Simulation summary

When MgSr3 (Pm-3m) is calculated with r2SCAN, the net magnetic moment μ is 0.00 μ_B/atom. We ran r2SCAN+rVV10 on Cl6CuK2Sb (Fm-3m) and found that its net magnetic moment μ is 0.00 μ_B/atom. When AgLaO2 (P3m1) is calculated with r2SCAN, the net magnetic moment μ is 0.00 μ_B/atom. We ran r2SCAN+rVV10 on K2AgAsCl6 (I4/m) and found that its net magnetic moment μ is 0.00 μ_B/atom. We ran r2SCAN+rVV10 on BaCa3Cl6O (P6_3mc) and found that its net magnetic moment μ is 0.00 μ_B/atom. We ran r2SCAN+rVV10 on tetragonal perovskite O3SnTi and found that its net magnetic moment μ is 0.00 μ_B/atom. When Ag2PRbS4 (I-42m) is calculated with r2SCAN+rVV10, the net magnetic moment μ is 0.00 μ_B/atom. When KSe2Zr (P6_3/mmc) is calculated with r2SCAN, the net magnetic moment μ is 0.00 μ_B/atom. We ran r2SCAN+rVV10 on ordered PtSe0.5S1.5 (P6_3mc) and found that its net magnetic moment μ is 0.00 μ_B/atom. We ran r2SCAN on KHf3N4 (R3m) and found that its net magnetic moment μ is 0.00 μ_B/atom. When Ag2BiI5 (I4/m) is calculated with r2SCAN+rVV10, the net magnetic moment μ is 0.00 μ_B/atom. When O3P2S2 (R3) is calculated with r2SCAN, the net magnetic moment μ is 0.00 μ_B/atom.